Task: estimate the transition-state theory on PBEsol with r²SCAN+rVV10's prefactor result for an isolated Ir adatom at an Al-alloyed B-type step edge on Ir(111) (Al in alternate edge sites) (remark: the same calculation in r2SCAN+rVV10 missed its lab check on barriers; the adatom is metastable, as it's lower once it enters or rearranges the surface; the added element's arrangement is assumed; the prefactor is assumed, and may be tenfold off).
Answer: k$_{ex}$,down per path (T = 25 °C) 5.3e+09 s⁻¹, k$_{ex}$,down per path (T = 100 °C) 1.8e+10 s⁻¹ and k$_{ex}$,down per path (T = 250 °C) 7.1e+10 s⁻¹

Q: What does transition-state theory on r²SCAN+rVV10 with PBEsol's prefactor give for a W monomer at a close-packed step on Rh(100) (remark: this method missed its lab check on barriers; the adatom is metastable, as it's lower once it enters or rearranges the surface; the program warned about an electronic state; the slab's magnetism may be an artefact; the prefactor is assumed, and may be tenfold off)?
A: The k$_{ex}$,down per path (T = 25 °C) is 1e+06 s⁻¹, the k$_{ex}$,down per path (T = 100 °C) is 2e+07 s⁻¹, the k$_{ex}$,down per path (T = 250 °C) is 5.6e+08 s⁻¹ and the k$_{ex}$,down per path (T = 400 °C) is 3.6e+09 s⁻¹.

Q: What does transition-state theory on r²SCAN+rVV10 with PBEsol's prefactor give for a single titanium adatom at an A-type step, with its square microfacet, on Zr(0001) (remark: this method missed its lab check on barriers; functionals disagree on its spin; the slab's magnetism may be an artefact; the prefactor is assumed, and may be tenfold off)?
A: The k$_{ex}$,down per path (T = 25 °C) is 58000 s⁻¹, the k$_{ex}$,down per path (T = 100 °C) is 2.2e+06 s⁻¹, the k$_{ex}$,down per path (T = 250 °C) is 1.4e+08 s⁻¹ and the k$_{ex}$,down per path (T = 400 °C) is 1.4e+09 s⁻¹.

Task: estimate the transition-state theory on PBEsol with r²SCAN+rVV10's prefactor result for a single indium adatom at an A-type step, with its square microfacet, on Re(0001) (remark: the same calculation in r2SCAN+rVV10 missed its lab check on barriers; the prefactor is assumed, and may be tenfold off).
Answer: k$_{ex}$,down per path (T = 25 °C) 0.029 s⁻¹, k$_{ex}$,down per path (T = 100 °C) 16 s⁻¹, k$_{ex}$,down per path (T = 250 °C) 20000 s⁻¹ and k$_{ex}$,down per path (T = 400 °C) 1.1e+06 s⁻¹

Task: estimate the transition-state theory on RPBE with r²SCAN+rVV10's prefactor result for a single Ru adatom at an A step (with a square microfacet) of Os(0001) (remark: the same calculation in r2SCAN+rVV10 missed its lab check on barriers; the prefactor is assumed, and may be tenfold off).
Answer: k$_{ex}$,down per path (T = 25 °C) 1.3e-07 s⁻¹, k$_{ex}$,down per path (T = 100 °C) 0.0011 s⁻¹, k$_{ex}$,down per path (T = 250 °C) 31 s⁻¹ and k$_{ex}$,down per path (T = 400 °C) 9300 s⁻¹